First-principles data

[r2SCAN+rVV10] Ba3Ga2O5Br2 (space group I4/mmm): total magnetic moment per atom = 0.00 μB per atom
[vdW-DF-cx] Br₂PdS₆ (space group P2₁/c, no. 14): total magnetic moment per atom = 0.00 μB per atom